Calculated properties

At the r²SCAN+rVV10 level, the Nb5Ge3 (101)/WC (11-20) interface shows an ideal work of separation of 5.00 J/m², a shortest interfacial contact distance of 1.99 Å and a work function of Nb5Ge3 minus that of WC of -1.02 eV. At the r²SCAN+rVV10 level, Bi (0001) on a HfO2 (101) (tetragonal zirconia type) substrate (remark: this method failed a lab check: a work of adhesion's change between two substrates) shows an ideal work of separation of 0.340 J/m², a W_adh (upper limit 2 × metal surface energy) of 0.345 J/m² and a contact angle (CA) of 83.8 deg.